Calculated properties

When an In atom (with a share of the trapped electrons; neighbours O at 2.16, 2.25, 2.30 and 2.39 Å; nearest metal In at 3.04 Å; 5.12 Å from the defect) at an O vacancy holding one H (charge -1; as H on metal; the missing O was bonded to 1 In, 1 Ga and 1 Zn; nearest metals Ga at 1.8 Å, Zn at 2.1 Å, In at 2.3 Å, Zn at 2.9 Å and Zn at 3.2 Å) in low-density amorphous InGaZnO<sub>4</sub> (5.24 g/cm³) is calculated with LAK on r²SCAN geometries (remark: such values missed their lab check, which had only other elements; a learned potential made the glass; it may ionize in a larger cell; metals trap two of the electrons, and in HSE06 such forms are almost never as stable as charge +1), the quadrupole coupling C_Q of ¹¹⁵In is -207 MHz and the field-gradient asymmetry η is 0.37.